Relaxed structures from a DFT study of the etch step (*N)2(*NH)SiF + HF(g) → (*N)(*NH)SiF2 + *NH (HF breaking the Si-N back bond (to *N)) on β-Si3N4(0001) with 6.0 F and 6.0 NH per nm²

They can include metastable forms, forms that only their symmetry keeps from distorting, and reference structures, such as a clean host or a free molecule. Many lattices were held, and may come from another functional. Learned potentials proposed many of the starting structures, and made any amorphous part.

A slab (10 F, 28 H, 60 N and 45 Si atoms), relaxed in r2SCAN+rVV10 with the first 60 atoms held:
143
Lattice="13.1581 0 0 -6.5791 11.3953 0 0 0 22.5" pbc="T T F"
H 10.907 0.976 6
H 6.859 1.361 6
H 1.971 1.461 6
H 4.328 4.775 6
H 0.28 5.159 6
H 8.55 5.26 6
H -2.251 8.573 6
H 6.859 8.958 6
H 1.971 9.058 6
H 4.546 1.866 6.36
H -0.657 2.727 6.36
H 9.269 3.005 6.359
H -2.033 5.664 6.36
H 5.922 6.525 6.36
H 2.689 6.803 6.359
H 4.546 9.463 6.36
H -0.657 10.323 6.36
H -3.89 10.602 6.359
N 8.772 0 7.197
Si 10.487 0.212 7.197
Si 7.731 1.379 7.197
Si 1.52 2.207 7.197
N -0.203 2.392 7.197
N 4.609 2.426 7.197
N 8.752 2.779 7.197
N 2.193 3.798 7.197
Si 3.908 4.011 7.197
Si 1.152 5.177 7.197
Si 8.099 6.006 7.197
N -1.97 6.225 7.197
N 6.376 6.191 7.197
N 2.173 6.577 7.197
N -4.386 7.597 7.197
Si -2.672 7.809 7.197
Si 7.731 8.975 7.197
Si 1.52 9.804 7.197
N -0.203 9.989 7.197
N 4.609 10.023 7.197
N -4.406 10.375 7.197
N 4.386 0 8.649
N 10.985 1.02 8.649
N 1.97 1.372 8.649
N 6.783 1.406 8.649
Si 5.059 1.591 8.649
Si -1.152 2.42 8.649
Si 9.251 3.586 8.649
N -2.193 3.799 8.649
N 4.406 4.818 8.649
N 0.203 5.205 8.649
N 8.549 5.171 8.649
Si -1.52 5.389 8.649
Si 5.427 6.218 8.649
Si 2.672 7.384 8.649
N 4.386 7.597 8.649
N -2.173 8.617 8.649
N 1.97 8.969 8.649
N 6.782 9.003 8.649
Si 5.059 9.188 8.649
Si -1.152 10.017 8.649
Si -3.908 11.183 8.649
Si 10.485 0.198 10.085
Si 7.745 1.376 10.084
Si 1.503 2.185 10.146
N -0.22 2.389 10.087
N 4.63 2.421 10.1
N 8.755 2.787 10.097
Si 3.908 3.994 10.085
Si 1.166 5.173 10.085
Si 8.095 6.012 10.09
N -1.95 6.214 10.105
N 6.365 6.185 10.098
N 2.176 6.587 10.101
N -4.382 7.599 10.103
Si -2.666 7.801 10.094
Si 7.746 8.993 10.091
Si 1.503 9.806 10.089
N -0.223 9.981 10.105
N 4.622 10.011 10.102
N -4.406 10.407 10.114
N 2.193 11.386 10.091
N 2.196 3.79 10.158
N 10.936 1.025 11.522
N 6.804 1.349 11.523
Si -1.159 2.39 11.544
N 4.365 4.85 11.519
N 0.217 5.148 11.532
N 8.572 5.184 11.529
N -2.202 8.618 11.539
N 6.79 8.946 11.527
N 1.989 8.99 11.532
N 1.952 1.418 11.615
Si 5.093 1.582 11.556
Si 9.244 3.588 11.563
Si -1.514 5.371 11.566
Si 5.427 6.226 11.558
Si 2.669 7.407 11.556
Si 5.082 9.192 11.567
Si -1.171 10.009 11.572
Si -3.935 11.234 11.6
N 4.381 0.009 11.673
N 10.963 3.787 11.658
N 4.386 7.603 11.67
N -0.155 2.345 12.9
N 4.741 2.549 12.926
N 8.685 2.733 12.937
N 6.436 6.14 12.938
N -1.954 6.285 12.944
N 2.116 6.535 12.928
N -0.145 9.948 12.944
N 4.623 10.102 12.941
N -4.472 10.293 12.937
Si 10.466 0.23 12.973
Si 7.728 1.338 12.974
Si 4.001 4.04 12.96
Si 1.122 5.18 12.963
Si 8.126 5.993 12.976
Si -2.691 7.814 12.979
Si 7.727 8.913 12.969
Si 1.541 9.812 12.977
N 8.776 7.567 13.132
N 2.196 11.385 13.124
Si 1.498 2.068 13.288
N 2.246 3.801 13.324
H -0.667 2.562 13.748
H 4.624 1.981 13.759
H 9.132 3.01 13.804
H -1.98 5.747 13.803
H 5.989 6.451 13.794
H 2.535 6.839 13.8
H 4.683 9.593 13.815
H -0.607 10.203 13.81
H -4.016 10.56 13.801
F 2.729 1.167 13.931
F 10.915 1.07 14.25
F 8.619 5.168 14.249
F 6.753 8.871 14.236
F 2.042 8.977 14.243
F 6.777 1.304 14.253
F 4.371 4.88 14.265
F 0.227 5.138 14.273
F -2.233 8.649 14.257
H 2.24 3.859 14.356
F 1.063 2.291 14.909

A slab (10 F, 28 H, 60 N and 45 Si atoms), relaxed in r2SCAN+rVV10 with the first 60 atoms held:
143
Lattice="13.1581 0 0 -6.5791 11.3953 0 0 0 22.5" pbc="T T F"
H 10.907 0.976 6
H 6.859 1.361 6
H 1.971 1.461 6
H 4.328 4.775 6
H 0.28 5.159 6
H 8.55 5.26 6
H -2.251 8.573 6
H 6.859 8.958 6
H 1.971 9.058 6
H 4.546 1.866 6.36
H -0.657 2.727 6.36
H 9.269 3.005 6.359
H -2.033 5.664 6.36
H 5.922 6.525 6.36
H 2.689 6.803 6.359
H 4.546 9.463 6.36
H -0.657 10.323 6.36
H -3.89 10.602 6.359
N 8.772 0 7.197
Si 10.487 0.212 7.197
Si 7.731 1.379 7.197
Si 1.52 2.207 7.197
N -0.203 2.392 7.197
N 4.609 2.426 7.197
N 8.752 2.779 7.197
N 2.193 3.798 7.197
Si 3.908 4.011 7.197
Si 1.152 5.177 7.197
Si 8.099 6.006 7.197
N -1.97 6.225 7.197
N 6.376 6.191 7.197
N 2.173 6.577 7.197
N -4.386 7.597 7.197
Si -2.672 7.809 7.197
Si 7.731 8.975 7.197
Si 1.52 9.804 7.197
N -0.203 9.989 7.197
N 4.609 10.023 7.197
N -4.406 10.375 7.197
N 4.386 0 8.649
N 10.985 1.02 8.649
N 1.97 1.372 8.649
N 6.783 1.406 8.649
Si 5.059 1.591 8.649
Si -1.152 2.42 8.649
Si 9.251 3.586 8.649
N -2.193 3.799 8.649
N 4.406 4.818 8.649
N 0.203 5.205 8.649
N 8.549 5.171 8.649
Si -1.52 5.389 8.649
Si 5.427 6.218 8.649
Si 2.672 7.384 8.649
N 4.386 7.597 8.649
N -2.173 8.617 8.649
N 1.97 8.969 8.649
N 6.782 9.003 8.649
Si 5.059 9.188 8.649
Si -1.152 10.017 8.649
Si -3.908 11.183 8.649
N 8.772 -0.001 10.101
Si 10.489 0.202 10.092
Si 7.739 1.385 10.091
Si 1.511 2.212 10.091
N -0.218 2.386 10.105
N 4.622 2.417 10.102
N 8.755 2.793 10.102
N 2.194 3.799 10.1
Si 3.909 4.001 10.091
Si 1.16 5.183 10.092
Si 8.089 6.009 10.091
N -1.959 6.213 10.104
N 6.361 6.188 10.105
N 2.176 6.592 10.103
N -4.387 7.597 10.103
Si -2.669 7.798 10.092
Si 7.739 8.982 10.089
Si 1.509 9.808 10.091
N -0.219 9.983 10.104
N 4.624 10.013 10.103
N -4.404 10.391 10.104
N 10.952 1.024 11.535
N 2.003 1.402 11.531
N 6.792 1.37 11.533
N 4.37 4.83 11.534
N 0.213 5.165 11.534
N 8.577 5.196 11.534
N -2.211 8.625 11.535
N 1.993 8.995 11.534
N 6.791 8.969 11.535
Si 5.077 1.591 11.569
Si -1.158 2.401 11.576
Si 9.245 3.599 11.57
Si -1.503 5.382 11.569
Si 5.415 6.207 11.57
Si 2.662 7.4 11.57
Si 5.072 9.189 11.572
Si -1.164 10.003 11.57
Si -3.913 11.203 11.567
N 4.387 0.001 11.67
N 10.966 3.793 11.67
N 4.384 7.6 11.675
N -0.135 2.337 12.948
N 4.616 2.504 12.942
N 8.683 2.743 12.943
N 6.44 6.156 12.943
N -1.966 6.293 12.943
N 2.104 6.542 12.942
N -0.146 9.944 12.946
N -4.472 10.345 12.942
Si 10.457 0.235 12.981
Si 7.724 1.35 12.98
Si 1.552 2.214 12.982
Si 3.884 4.029 12.977
Si 1.146 5.146 12.98
Si 8.126 6.012 12.979
Si -2.687 7.822 12.98
Si 7.743 8.944 12.962
Si 1.54 9.814 12.977
N 4.61 10.098 12.953
N 2.193 3.799 13.127
N -4.383 7.593 13.131
N 2.187 11.393 13.13
H 4.632 1.978 13.809
H -0.609 2.473 13.834
H 9.14 3.013 13.807
H -1.92 5.776 13.815
H 5.964 6.335 13.82
H 2.533 6.832 13.813
H 4.497 9.531 13.787
H -0.611 10.186 13.813
H -4.046 10.643 13.813
F 10.894 1.11 14.238
F 2.086 1.397 14.24
F 4.347 4.877 14.248
F 2.053 8.994 14.247
F 6.76 1.323 14.25
F 0.188 5.13 14.254
F 8.621 5.196 14.255
F -2.232 8.663 14.255
F 6.792 8.947 14.266
H 6.585 10.435 15.196
F 6.532 11.213 15.7

A slab (10 F, 28 H, 60 N and 45 Si atoms), relaxed in r2SCAN+rVV10 with the first 60 atoms held:
143
Lattice="13.1581 0 0 -6.5791 11.3953 0 0 0 22.5" pbc="T T F"
H 10.907 0.976 6
H 6.859 1.361 6
H 1.971 1.461 6
H 4.328 4.775 6
H 0.28 5.159 6
H 8.55 5.26 6
H -2.251 8.573 6
H 6.859 8.958 6
H 1.971 9.058 6
H 4.546 1.866 6.36
H -0.657 2.727 6.36
H 9.269 3.005 6.359
H -2.033 5.664 6.36
H 5.922 6.525 6.36
H 2.689 6.803 6.359
H 4.546 9.463 6.36
H -0.657 10.323 6.36
H -3.89 10.602 6.359
N 8.772 0 7.197
Si 10.487 0.212 7.197
Si 7.731 1.379 7.197
Si 1.52 2.207 7.197
N -0.203 2.392 7.197
N 4.609 2.426 7.197
N 8.752 2.779 7.197
N 2.193 3.798 7.197
Si 3.908 4.011 7.197
Si 1.152 5.177 7.197
Si 8.099 6.006 7.197
N -1.97 6.225 7.197
N 6.376 6.191 7.197
N 2.173 6.577 7.197
N -4.386 7.597 7.197
Si -2.672 7.809 7.197
Si 7.731 8.975 7.197
Si 1.52 9.804 7.197
N -0.203 9.989 7.197
N 4.609 10.023 7.197
N -4.406 10.375 7.197
N 4.386 0 8.649
N 10.985 1.02 8.649
N 1.97 1.372 8.649
N 6.783 1.406 8.649
Si 5.059 1.591 8.649
Si -1.152 2.42 8.649
Si 9.251 3.586 8.649
N -2.193 3.799 8.649
N 4.406 4.818 8.649
N 0.203 5.205 8.649
N 8.549 5.171 8.649
Si -1.52 5.389 8.649
Si 5.427 6.218 8.649
Si 2.672 7.384 8.649
N 4.386 7.597 8.649
N -2.173 8.617 8.649
N 1.97 8.969 8.649
N 6.782 9.003 8.649
Si 5.059 9.188 8.649
Si -1.152 10.017 8.649
Si -3.908 11.183 8.649
N 8.772 0 10.102
Si 10.488 0.202 10.092
Si 7.739 1.385 10.092
Si 1.509 2.21 10.091
N -0.218 2.385 10.104
N 4.621 2.416 10.103
N 8.755 2.794 10.103
N 2.193 3.798 10.112
Si 3.91 4 10.09
Si 1.16 5.185 10.09
Si 8.089 6.009 10.092
N -1.956 6.215 10.103
N 6.36 6.183 10.103
N 2.176 6.592 10.103
N -4.386 7.597 10.101
Si -2.67 7.799 10.092
Si 7.739 8.982 10.092
Si 1.51 9.808 10.092
N -0.218 9.984 10.103
N 4.622 10.013 10.103
N -4.405 10.393 10.104
N 10.949 1.029 11.535
N 1.999 1.402 11.534
N 6.793 1.371 11.535
N 4.366 4.828 11.533
N 0.215 5.164 11.533
N 8.575 5.197 11.534
N -2.21 8.626 11.534
N 1.995 8.996 11.534
N 6.792 8.966 11.534
Si 5.078 1.587 11.569
Si -1.164 2.405 11.569
Si 9.243 3.601 11.57
Si -1.505 5.386 11.57
Si 5.417 6.206 11.57
Si 2.666 7.402 11.569
Si 5.077 9.187 11.57
Si -1.162 10.002 11.57
Si -3.913 11.197 11.57
N 4.386 0 11.669
N -2.193 3.798 11.669
N 4.386 7.597 11.669
N -0.14 2.356 12.942
N 4.609 2.499 12.942
N 8.687 2.744 12.943
N 6.439 6.151 12.942
N -1.966 6.299 12.942
N 2.109 6.541 12.942
N -0.141 9.949 12.943
N 4.612 10.097 12.943
N -4.472 10.341 12.943
Si 10.464 0.229 12.98
Si 7.727 1.351 12.98
Si 1.543 2.208 12.979
Si 3.897 4.031 12.979
Si 1.141 5.158 12.978
Si 8.126 6.016 12.979
Si -2.694 7.827 12.979
Si 7.727 8.946 12.979
Si 1.546 9.815 12.98
N 8.772 0 13.13
N -4.386 7.597 13.129
N 2.194 3.799 13.189
H 4.652 1.985 13.816
H -0.606 2.578 13.815
H 9.116 3.037 13.814
H -1.933 5.78 13.813
H 5.973 6.384 13.812
H 2.533 6.835 13.815
H 4.651 9.579 13.814
H -0.608 10.175 13.814
H -4.039 10.628 13.813
F 2.047 1.386 14.248
F 4.357 4.878 14.246
F 0.177 5.132 14.246
F 10.928 1.073 14.251
F 6.764 1.328 14.251
F 8.626 5.196 14.251
F -2.233 8.67 14.251
F 6.764 8.922 14.25
F 2.047 8.993 14.25
H 2.194 3.803 15.176
F 2.199 3.809 16.111

A slab (10 F, 28 H, 60 N and 45 Si atoms), relaxed in r2SCAN+rVV10 with the first 60 atoms held:
143
Lattice="13.1581 0 0 -6.5791 11.3953 0 0 0 22.5" pbc="T T F"
H 10.907 0.976 6
H 6.859 1.361 6
H 1.971 1.461 6
H 4.328 4.775 6
H 0.28 5.159 6
H 8.55 5.26 6
H -2.251 8.573 6
H 6.859 8.958 6
H 1.971 9.058 6
H 4.546 1.866 6.36
H -0.657 2.727 6.36
H 9.269 3.005 6.359
H -2.033 5.664 6.36
H 5.922 6.525 6.36
H 2.689 6.803 6.359
H 4.546 9.463 6.36
H -0.657 10.323 6.36
H -3.89 10.602 6.359
N 8.772 0 7.197
Si 10.487 0.212 7.197
Si 7.731 1.379 7.197
Si 1.52 2.207 7.197
N -0.203 2.392 7.197
N 4.609 2.426 7.197
N 8.752 2.779 7.197
N 2.193 3.798 7.197
Si 3.908 4.011 7.197
Si 1.152 5.177 7.197
Si 8.099 6.006 7.197
N -1.97 6.225 7.197
N 6.376 6.191 7.197
N 2.173 6.577 7.197
N -4.386 7.597 7.197
Si -2.672 7.809 7.197
Si 7.731 8.975 7.197
Si 1.52 9.804 7.197
N -0.203 9.989 7.197
N 4.609 10.023 7.197
N -4.406 10.375 7.197
N 4.386 0 8.649
N 10.985 1.02 8.649
N 1.97 1.372 8.649
N 6.783 1.406 8.649
Si 5.059 1.591 8.649
Si -1.152 2.42 8.649
Si 9.251 3.586 8.649
N -2.193 3.799 8.649
N 4.406 4.818 8.649
N 0.203 5.205 8.649
N 8.549 5.171 8.649
Si -1.52 5.389 8.649
Si 5.427 6.218 8.649
Si 2.672 7.384 8.649
N 4.386 7.597 8.649
N -2.173 8.617 8.649
N 1.97 8.969 8.649
N 6.782 9.003 8.649
Si 5.059 9.188 8.649
Si -1.152 10.017 8.649
Si -3.908 11.183 8.649
N 8.78 0.015 10.096
Si 10.498 0.208 10.094
Si 7.741 1.392 10.09
Si 1.486 2.182 10.137
N -0.232 2.409 10.101
N 4.607 2.409 10.102
N 8.752 2.801 10.103
Si 3.906 3.998 10.108
Si 1.16 5.174 10.106
Si 8.086 6.008 10.09
N -1.955 6.22 10.099
N 6.361 6.193 10.098
N 2.182 6.583 10.097
N 8.771 7.59 10.112
Si -2.669 7.8 10.088
Si 7.738 8.971 10.089
Si 1.52 9.824 10.08
N -0.206 9.988 10.091
N 4.628 10.019 10.102
N -4.355 10.334 10.07
N 2.19 3.769 10.168
N 10.97 1.039 11.539
N 6.794 1.39 11.531
Si -1.199 2.466 11.545
N 8.554 5.203 11.537
Si 2.661 7.428 11.549
N -2.184 8.618 11.53
N 2.005 9.022 11.514
Si -3.85 11.115 11.524
N 1.831 1.206 11.555
Si 5.08 1.591 11.563
Si 9.224 3.618 11.567
N 4.389 4.822 11.554
N 0.224 5.197 11.551
Si -1.491 5.407 11.567
Si 5.418 6.215 11.562
N 4.388 7.6 11.647
N 6.806 9.022 11.551
Si 5.072 9.191 11.573
Si -1.132 9.992 11.558
N -2.162 11.389 11.638
N 10.938 3.836 11.65
N -0.15 2.543 12.899
N 4.569 2.465 12.93
N 8.683 2.76 12.943
N 6.447 6.214 12.927
N -1.962 6.298 12.947
N 2.06 6.647 12.931
N -0.125 9.95 12.935
N 4.509 10.059 12.928
N -4.309 10.257 12.931
Si 10.454 0.235 12.978
Si 0.991 1.309 13.037
Si 7.719 1.369 12.981
Si 3.965 4.043 13.031
Si 1.15 5.222 13.015
Si 8.123 6.024 12.982
Si -2.677 7.823 12.975
Si 7.757 8.943 12.986
Si 1.566 9.827 12.971
N 8.762 0.024 13.121
N -4.365 7.59 13.142
N 2.303 4.034 13.374
F 0.106 0.073 13.506
H -3.657 10.34 13.703
H 4.505 1.903 13.771
H -0.662 2.746 13.753
H 9.111 3.056 13.812
H -1.924 5.775 13.813
H 5.976 6.434 13.797
H 2.588 6.859 13.771
H 4.647 9.586 13.814
H -0.589 10.18 13.806
H 2.047 3.356 14.076
F 10.911 1.084 14.25
F 6.757 1.346 14.252
F 1.958 1.464 14.303
F 4.641 4.783 14.281
F 0.147 5.183 14.262
F 8.6 5.193 14.257
F -2.211 8.67 14.251
F 6.793 8.928 14.254
F 2.043 9.033 14.268
